| crystal | system | functional | remark | result |
|---|---|---|---|---|
| reaction Ti(SiH₃)Cl₃(g) → Ti(SiH₃)Cl₂(g) + Cl(g) | - | ωB97M-V//ωB97X-D3(BJ) | not checked against measurements | energy required to break the bond at T = 0 K 4.14 eV |
| InAs (F-43m) with 6.25% of the As atoms replaced by Se (1.1×10²¹ cm⁻³) | periodic impurity array (q = 0), undoped r2SCAN+rVV10 latt. params., w/o SOC | TASK on r²SCAN geometries | not checked against measurements; the sampled k-points may miss some valleys | Fermi energy measured from the bottom of the conduction band 1.384 eV |
| the gas-phase protolysis GaF3 + HCl → GaClF2 + HF | - | PBE0-D3(BJ)//ωB97X-D3(BJ) | the same calculation in ωB97M-V missed its lab check on activation energies; the saddle lies below the separated products | enthalpy barrier at 298 K with respect to the free reactants on the singlet potential energy surface -41.8 kJ/mol |
| 0.50 ML O/W(110) in the (2×1) phase (3-fold hollow sites) | reaction aniline → C6H6N* + H* (by C-H scission, with the H going to the surface's O), lateral cell area: 1.13 nm² | r²SCAN+rVV10 | - | interatomic distance across the newly formed H–O bond in the relaxed product 0.97 Å |